DFT results

amorphous Hf0.52Zr0.24Ta0.15Al0.09O2.03 / r²SCAN+rVV10 (remark: a learned potential made the glass; this method failed its lab check; its conductivities tend to be low) / Allen-Feldman thermal conductivity at 100 K: 0.411 W/mK / Allen-Feldman thermal conductivity at 150 K: 0.578 W/mK / Allen-Feldman thermal conductivity at 200 K: 0.704 W/mK / Allen-Feldman thermal conductivity at 250 K: 0.796 W/mK / Allen-Feldman thermal conductivity at 400 K: 0.946 W/mK / Allen-Feldman thermal conductivity at 500 K: 0.993 W/mK
amorphous Te0.52S0.3Ge0.18 / r²SCAN+rVV10 (remark: a learned potential made the glass; the alloy has partly unmixed; this method failed its lab check; its conductivities tend to be low) / Allen-Feldman thermal conductivity at 100 K: 0.120 W/mK / Allen-Feldman thermal conductivity at 150 K: 0.127 W/mK / Allen-Feldman thermal conductivity at 200 K: 0.130 W/mK / Allen-Feldman thermal conductivity at 250 K: 0.132 W/mK / Allen-Feldman thermal conductivity at 400 K: 0.134 W/mK / Allen-Feldman thermal conductivity at 500 K: 0.134 W/mK
amorphous zirconium hafnium barium oxynitride (Hf/(Zr+Hf+Ba) = 0.38, Ba/(Zr+Hf+Ba) = 0.08, N/(N+O) = 0.25) / r²SCAN+rVV10 (remark: a learned potential made the glass; this method failed its lab check; its conductivities tend to be low) / Allen-Feldman thermal conductivity at 600 K: 0.939 W/mK
amorphous Se0.49Ge0.45As0.06 / r²SCAN+rVV10 (remark: a learned potential made the glass; this method failed its lab check; its conductivities tend to be low) / Allen-Feldman thermal conductivity at 100 K: 0.169 W/mK / Allen-Feldman thermal conductivity at 150 K: 0.181 W/mK / Allen-Feldman thermal conductivity at 200 K: 0.187 W/mK / Allen-Feldman thermal conductivity at 250 K: 0.189 W/mK / Allen-Feldman thermal conductivity at 400 K: 0.193 W/mK / Allen-Feldman thermal conductivity at 500 K: 0.193 W/mK
amorphous Te0.71Ge0.13Sb0.09Se0.07 / r²SCAN+rVV10 (remark: a learned potential made the glass; this method failed its lab check; its conductivities tend to be low) / Allen-Feldman thermal conductivity at 100 K: 0.125 W/mK / Allen-Feldman thermal conductivity at 150 K: 0.129 W/mK / Allen-Feldman thermal conductivity at 200 K: 0.130 W/mK / Allen-Feldman thermal conductivity at 250 K: 0.131 W/mK / Allen-Feldman thermal conductivity at 400 K: 0.132 W/mK / Allen-Feldman thermal conductivity at 500 K: 0.132 W/mK
amorphous La62Hf38 oxynitride with 10% N / r²SCAN+rVV10 (remark: a learned potential made the glass; this method failed its lab check; its conductivities tend to be low) / Allen-Feldman thermal conductivity at 600 K: 0.837 W/mK
amorphous Sn65Ga29In6 oxide / r²SCAN+rVV10 (remark: a learned potential made the glass; this method failed its lab check; its conductivities tend to be low) / Allen-Feldman thermal conductivity at 100 K: 0.459 W/mK / Allen-Feldman thermal conductivity at 150 K: 0.621 W/mK / Allen-Feldman thermal conductivity at 200 K: 0.733 W/mK / Allen-Feldman thermal conductivity at 250 K: 0.811 W/mK / Allen-Feldman thermal conductivity at 400 K: 0.935 W/mK / Allen-Feldman thermal conductivity at 500 K: 0.973 W/mK
amorphous Ge7Se93 / r²SCAN+rVV10 (remark: a learned potential made the glass; this method failed its lab check; its conductivities tend to be low) / Allen-Feldman thermal conductivity at 600 K: 0.134 W/mK